- VMgO<sub>3</sub> (space group Cc): r²SCAN+U fit to orders, mean field mean-field estimate of the Curie point from J<sub>ij</sub> fitted to spin-configuration energies 98 K
- Rb2CrBr4 (space group Cmce): r²SCAN+rVV10 fit to orders, mean field mean-field estimate of the Curie point from J<sub>ij</sub> fitted to spin-configuration energies 624 K
- CrTl<sub>2</sub>Br<sub>4</sub> (space group Cmce), transition: Curie: r²SCAN+U fit to orders, mean field mean-field estimate of the Curie point from J<sub>ij</sub> fitted to spin-configuration energies 438 K
- Fe<sub>2</sub>LiF<sub>6</sub> (space group P3), transition: Curie: r²SCAN+U fit to orders mean-field estimate of the Curie point from J<sub>ij</sub> fitted to spin-configuration energies 133 K, Curie–Weiss temperature Θ<sub>CW</sub> from exchange parameters fitted to magnetic orderings -33 K, spin-wave bandwidth (total-energy mapping method) 21 meV, spin-wave stiffness D from energy mapping 30 meV Å²
- VO<sub>2</sub>(M1): r²SCAN+U fit to orders, mean field mean-field estimate of the Curie point from J<sub>ij</sub> fitted to spin-configuration energies 295 K
- calcite-type VBO<sub>3</sub>, transition: Curie: r²SCAN fit to orders, mean field mean-field estimate of the Curie point from J<sub>ij</sub> fitted to spin-configuration energies 122 K
- Ni<sub>3</sub>ZnMg<sub>2</sub>O<sub>6</sub> (space group C2/m), transition: Curie: r²SCAN fit to orders, mean field mean-field estimate of the Curie point from J<sub>ij</sub> fitted to spin-configuration energies 528 K
- Mn<sub>2</sub>Tl<sub>2</sub>O<sub>7</sub> (space group Fd-3m): r²SCAN+U fit to orders, mean field mean-field estimate of the Curie point from J<sub>ij</sub> fitted to spin-configuration energies 211 K